First-principles data

clean W(110) surface, surface W atom (bonded to 10 W, and to O and Mo of the adsorbate; 0.1 Å above the adsorbate-free surface's top heavy atom) beside the adsorbed product of the step MoO2Cl2 → MoOCl2* + O*, coverage 0.88 per nm² by r²SCAN ΔSCF on r²SCAN+rVV10 geometries (remark: its lab check passed, but had no case like this; the product may have lower forms) → W 4f7/2 BE (vs. EF, one-point calibration to experiment) 31.32 eV, W 4f7/2 relative binding energy (substrate line set to zero) -0.07 eV, initial-state contribution to the W 4f7/2 core-level shift relative to the substrate peak 0.03 eV, final-state contribution to the W 4f7/2 core-level shift relative to the substrate peak -0.10 eV